Simulation summary

Cd1 Pb1 Rb2 in Cmcm by r²SCAN => bulk-to-shear modulus ratio 1.96, P-wave velocity V_P 2.11 km/s, speed of sound (transverse waves) 1.16 km/s, v_m 1.29 km/s, Θ_D 110 K, lower limit of lattice thermal conductivity 0.20 W/mK
ordered Cd0.2Zn0.8Se in I-4m2 by r²SCAN => bulk-to-shear modulus ratio 2.41, P-wave velocity V_P 4.25 km/s, speed of sound (transverse waves) 2.20 km/s, v_m 2.46 km/s, Θ_D 254 K, lower limit of lattice thermal conductivity 0.58 W/mK
Y6C3Te in P21/m by r²SCAN (remark: metallic, and in good metals electrons carry most of the heat) => bulk-to-shear modulus ratio 1.79, P-wave velocity V_P 5.02 km/s, speed of sound (transverse waves) 2.84 km/s, v_m 3.16 km/s, Θ_D 335 K, lower limit of lattice thermal conductivity 0.76 W/mK
In1 Ir1 La2 in Cmcm by r²SCAN (remark: metallic, and in good metals electrons carry most of the heat) => bulk-to-shear modulus ratio 2.48, P-wave velocity V_P 3.20 km/s, speed of sound (transverse waves) 1.64 km/s, v_m 1.84 km/s, Θ_D 178 K, lower limit of lattice thermal conductivity 0.38 W/mK
Ir4 Pt1 V5 in P4/mmm by r²SCAN (remark: metallic, and in good metals electrons carry most of the heat) => bulk-to-shear modulus ratio 2.17, P-wave velocity V_P 5.49 km/s, speed of sound (transverse waves) 2.93 km/s, v_m 3.27 km/s, Θ_D 407 K, lower limit of lattice thermal conductivity 1.1 W/mK
Ca1 Fe2 Ga9 in P6/mmm by r²SCAN (remark: metallic, and in good metals electrons carry most of the heat) => bulk-to-shear modulus ratio 1.71, P-wave velocity V_P 4.76 km/s, speed of sound (transverse waves) 2.73 km/s, v_m 3.03 km/s, Θ_D 353 K, lower limit of lattice thermal conductivity 0.87 W/mK
Al4 Cu1 in I4/m by r²SCAN (remark: metallic, and in good metals electrons carry most of the heat) => bulk-to-shear modulus ratio 2.24, P-wave velocity V_P 6.58 km/s, speed of sound (transverse waves) 3.48 km/s, v_m 3.89 km/s, Θ_D 470 K, lower limit of lattice thermal conductivity 1.2 W/mK
As4 Ba9 S15 in R3m by r2SCAN+rVV10 => bulk-to-shear modulus ratio 2.13, P-wave velocity V_P 3.79 km/s, speed of sound (transverse waves) 2.04 km/s, v_m 2.27 km/s, Θ_D 219 K, lower limit of lattice thermal conductivity 0.46 W/mK